First-principles data

Calculations on gaseous SeCl(NiPr2)⁺ (doublet, cation of: chloro(diisopropylamido)selenium) with ωB97X-D3(BJ) (remark: the ion is at best metastable) yield a Hirshfeld partial charge on selenium of 0.43 e, a Hirshfeld partial charge on chlorine of 0.06 e, a Hirshfeld charge on the diisopropylamide ligand of 0.51 e, a Hirshfeld spin density on Se of 0.37, a Hirshfeld spin density on Cl of 0.06 and a Hirshfeld spin population on the diisopropylamido ligand of 0.57.